DFT results

[a collision-limit estimate on PBE0-D3(BJ)] gas-phase reaction Ti(SiH3)Cl3 → Ti(SiH3)Cl2 + Cl (remark: not checked against measurements): log10 of an upper bound on the high-pressure rate constant in s⁻¹ at 200 °C = -27.4, log10 of an upper bound on the high-pressure rate constant in s⁻¹ at 300 °C = -19.5, log10 of an upper bound on the high-pressure rate constant in s⁻¹ at 400 °C = -14.0